Simulation summary

Compound; Symmetry; System; Functional; Remark; Result
Mn2ZnC; R3m; (11-20) surface, 8.4 Å film; PBEsol; -; "density of states within about 0.2 eV of the Fermi level 0.667 states/eV per atom; spin polarisation near the Fermi level -2.95 %; largest spin moment on one atom 2.410 μB"
In4NP3; Amm2; O substituting for N, 1 in 4; r2SCAN; -; "lattice constant a 4.055 Å; lattice constant b 8.057 Å; lattice constant c 11.35 Å; mean distance from the doped site to its 4 nearest neighbours 2.395 Å; change in volume per atom 0.903 %"
TaMo6; R-3, #148; -; PET-OMat-S (machine-learned potential); -; formation energy -0.06 eV/atom
Au3In2Bi (010); Cmcm, #63; 7.7 Å film; r2SCAN; doubtful: it includes the strain energy of another functional's geometry; surface energy 0.69 J/m2